Calculated properties

CaPb₂AsBr₂Cl in P4/mmm | GGA-PBEsol | bulk modulus: 39 GPa
Sn₄Ca₄Sr₃Ba in Pm | GGA-PBEsol | bulk modulus: 31 GPa
Ta3NbTe8 in R-3m | rVV10 | bulk modulus: 35 GPa
Ti₂ZrScP₂ in I4mm | HSE06 hybrid DFT | bulk modulus: 146 GPa
WTaSe₃S in Pm | rVV10 | bulk modulus: 51 GPa
MgSiPAs in I2₁2₁2₁ | PET-OMAD-S (machine-learned potential) | bulk modulus: 66 GPa
Al₂Au₂Y in I4/mmm | PET-MAD-S 1.6 (machine-learned potential) | bulk modulus: 107 GPa
GaAl₃S₄Te₂ in Cm | GGA-PBEsol | bulk modulus: 28 GPa
SnRaNa₂Se₄ in I4̄2m | PET-MAD-S 1.6 (machine-learned potential) | bulk modulus: 26 GPa
Ga₆NP₄As in R3 | MACE-MPA-0+D3(BJ) (machine-learned potential) | bulk modulus: 79 GPa
Mg₃BN₃ in P4/mmm | GGA-PBEsol | bulk modulus: 119 GPa
BiSn₂SbTe₅ in R3m | rVV10 | bulk modulus: 30 GPa
Cu2HfTe3 in P21/m | PET-OMat-S (machine-learned potential) | bulk modulus: 33 GPa
MgBa₂TeO₆ in Fm3̄m | GGA-PBEsol | bulk modulus: 125 GPa
CuGaS2 in R-3m | GGA-PBEsol | bulk modulus: 77 GPa [measured: CuGaS2 (chalcopyrite, I-42d): bulk modulus = 96 GPa]
TiBe₅ in P6/mmm | GGA-PBEsol | bulk modulus: 130 GPa
V₂Ta₂CN in P3m1 | PET-OMAD-S (machine-learned potential) | bulk modulus: 234 GPa
Mg₃BeTe₄ in I4̄2m | GGA-PBEsol | bulk modulus: 41 GPa
NbScMg₂O₆ in C2/m | GGA-PBEsol | bulk modulus: 179 GPa
cubic InN | r2SCAN meta-GGA | bulk modulus: 140 GPa [measured: InN (wurtzite, P63mc): bulk modulus = 139 GPa (X-ray)]
ZnAgIn2Al6 in Amm2 | HSEsol | bulk modulus: 69 GPa
Ga₄C₂SSe in I4̄ | r2SCAN meta-GGA | bulk modulus: 110 GPa
AlGaZn₄ in Pmmm | PET-OMat-S (machine-learned potential) | bulk modulus: 61 GPa
Sr₂N₂Cl in C2/c | GGA-PBEsol | bulk modulus: 48 GPa